Calculated properties

crystal, symmetry, system, theory, a_iso(⁷Li) [MHz], lithium-7 axial hyperfine parameter (A∥ − a_iso)/2 [MHz], ⁷Li quadrupole coupling constant (QCC) [MHz], Voronoi atomic spin population ρ [electrons]
wurtzite GaN, P63mc, "Ca on Ga's site next to interstitial Li, charge +1, spin 1/2, about Cs symmetry, nucleus: Li with 3 N at 1.95 to 2.01 Å, 5 Ga at 2.34 to 2.47 Å and 1 Ca at 2.47 Å, part of the defect, 4.57 Å from the atom with the most spin", r2SCAN on HSE06 geometries, -0.47, 0.31, -0.17, -0.001
monoclinic gallia, -, "Li–N defect pair (Li_Ga–N_O), charge +2, spin 1/2, on the Ga site with 4 O at a mean 1.84 Å and the O site with 3 Ga at a mean 1.87 Å, about C1 symmetry, nucleus: Li with 4 O at 1.73 to 2.12 Å, 1 N at 2.15 Å and 1 Ga at 2.42 Å, part of the defect, 2.15 Å from the atom with the most spin", DD-PBE0 on HSE06 geometries, -6.40, 2.30, 0.25, 0.017